formula	case	theory	remark	adsorption energy for molecular (undissociated) adsorption, negative if favourable [eV]
a-Al2O3 slab with 7.2 surface OH per nm²	Mo(CO)6 adsorbed on a full inhibitor layer of methanethiol (bound by MeSH + OH* → CH3S* + H2O; 4.5 per nm²), 1.11 nm² of surface per supercell	optB88-vdW//r²SCAN+rVV10	not checked against measurements; includes a rearrangement of the surface; one patch of a glass that a learned potential made; the slab has a lower form	-0.82
clean ruthenium (0001) surface	pentakis(dimethylamido)tantalum adsorbed, 1.01 nm² of surface per supercell	r²SCAN+rVV10	-	-2.40